r2SCAN with HSE06 band edges predicts that Hf2Si on SiGe(001) has an n-type SBH of 0.53 eV and a p-type SBH of 0.50 eV.
r2SCAN+rVV10 with HSE06 band edges gives a NdGa$_{2}$(0001) contact on rhombohedral Al$_{2}$O$_{3}$(0001) (remark: this method failed a lab check: a barrier's change between two metals on one substrate; 4f levels left out) an n-type SBH of 2.60 eV and a p-type SBH of 5.59 eV.
r2SCAN with HSE06 band edges gives PtPb4 on InGaP2(001) (remark: this method failed its lab check) an n-type SBH of 0.96 eV and a p-type SBH of 0.77 eV.
r2SCAN with hybrid band edges gives amorphous Sm0.6Lu0.4O1.09N0.27 on 4H-SiC (remark: a learned potential made the glass; this method failed a lab check: barrier for electrons; 4f levels left out) a conduction-edge offset (insulator relative to the semiconductor) of -0.177 eV.
r2SCAN with HSE06 band edges predicts that Li on AlN(10-10) (remark: this method failed its lab check) has an n-type SBH of 2.58 eV and a p-type SBH of 3.03 eV.
r2SCAN+rVV10 with HSE06 band edges predicts that a ZrN(100) contact on Cu$_{2}$HgGeS$_{4}$(110) (remark: this method failed a lab check: a barrier's change between two metals on one substrate) has an n-type SBH of 0.51 eV and a p-type SBH of 0.58 eV.
HSE06 hybrid DFT predicts that interfacial Sc occupying the Ni site in the NiSi$_{0.5}$Ge$_{0.5}$(010)/Si$_{0.5}$Ge$_{0.5}$(001) junction (1.62×10¹⁴ cm⁻²) (remark: another sort of site lies lower; a lone dopant may differ; an idealized interface; the same calculation in r2SCAN failed its lab check) has a Φ$_{Bn}$ of 0.56 eV and a p-type Schottky barrier height of 0.36 eV.
r2SCAN with HSE06 band edges gives the Ni$_{2}$In$_{3}$–3C-SiC(001) interface (remark: this method failed its lab check) an n-type SBH of 0.50 eV and a p-type SBH of 1.73 eV.